DFT results

formula & space group & case & theory & remark & result \\
\hline
Ta$_{2}$WAlC$_{2}$ & P3m1 & Hf on the Ta site (site 3 of 4), 1 out of 16 & DFT (r2SCAN) & doubtful: the cells may differ in a second way, such as a distortion that only some of them made, so their differences needn't come from the stated change & density of states within about 0.4 eV of the Fermi level 0.323 states/eV per atom \\
VMoNi$_{12}$In$_{2}$ & I4/mmm & - & DFT (r2SCAN) & - & lattice constant a 5.136 Å; lattice constant c 14.46 Å; density 9.409 g/cm³; mean distance to the nearest neighbour 2.491 Å; mean distance from In to its 12 nearest neighbours 2.624 Å \\